r²SCAN shifted to the HSE06 gap predicts that gadolinium tungstate (space group Pbcn, orthorhombic) has a static refractive index n(0) of 1.70, an ε_inf of 2.90, a n at 589 nm of 1.73, a long-wavelength refractive-index anisotropy of 0.005, a birefringence value (Δn) at λ = 589 nm of 0.006 and an Abbe no. of 36.

r²SCAN predicts that Sr3Pd2O6 (space group C2/c, monoclinic) has a bulk modulus K of 107 GPa.

r²SCAN gives La2Pt3InSi4 (space group P-4m2, tetragonal) a bulk modulus K of 134 GPa.

r²SCAN gives Mg2ZnIn8 (space group P4/mmm, tetragonal) a spectral width of the hyperbolic regime of 0.00 eV and a mean interband ε″ (800–2500 nm) of 78.

r²SCAN shifted to the HSE06 gap gives NaScB2O5 (space group P2_1/c, monoclinic) a static refractive index n(0) of 1.67, an ε_inf of 2.78, a n at 589 nm of 1.68, a long-wavelength refractive-index anisotropy of 0.076, a birefringence value (Δn) at λ = 589 nm of 0.079 and an Abbe no. of 57.

r²SCAN shifted to the HSE06 gap gives lead(II) selenite (space group P2_1/m, monoclinic) an optical absorption edge at 1 μm⁻¹ (direct transitions only) of 4.17 eV, a computed blueshift of the absorption onset from the bandgap of 0.04 eV, an optical absorption edge at 10 μm⁻¹ (direct transitions only) of 4.96 eV, a coefficient of direct absorption for 589 nm light of 0.00 per μm and a limiting efficiency of a 0.5-micrometre-thick solar cell based on the direct absorption spectrum of 0.0 %.

r²SCAN+U gives MgV4O10 (space group Amm2, orthorhombic) an elastic stiffness constant C44 of 4.2 GPa, an elastic stiffness constant C55 of 16.2 GPa and an elastic stiffness constant C66 of 58.5 GPa.

r²SCAN gives Y2PdCu3Ga4 (space group P-4m2) a heat of formation of -0.57 eV per atom.

r²SCAN predicts that TiNi2B4 (space group Immm, orthorhombic) has a shortest B–B distance of 1.75 Å, a shortest Ni–B distance of 2.06 Å and a shortest Ti–B distance of 2.32 Å.

r²SCAN + spin-orbit coupling gives LiScIn4S8 (space group R3m, rhombohedral) a spin-orbit-induced spin splitting in the valence band of 0.00 meV and a CB spin splitting of 0.00 meV.

r²SCAN gives Pd2AuAl2 (space group P4/mbm) a n(Pd 4d) per atom summed over filled states of 9.4, an occupied Pd 4d band centre relative to E_F of -3.97 eV, a n(Au 5d) per atom summed over filled states of 9.7, an occupied Au 5d band centre relative to E_F of -4.57 eV, a n(Al 3p) per atom summed over filled states of 2.2 and an occupied Al 3p band centre relative to E_F of -4.00 eV.

r²SCAN+rVV10 gives AgBiSBr2 (space group Cmcm, orthorhombic) a conduction-band density-of-states effective mass of 0.60 m0, a conduction-band effective DOS at 300 K of 1.2e+19 cm⁻³, a ΔE to next CB of 0.86 eV, an effective hole mass of 0.82 m0, a hole DOS mass m_dh of 0.98 m0 and a valence band effective density of states N_v at 300 K of 2.4e+19 cm⁻³.